Within GGA-PBEsol, the (10-10) surface of Cu7Zn2 (P-62m) (6.0 Å film) is found to have a surface energy per unit area of 1.48 J m⁻².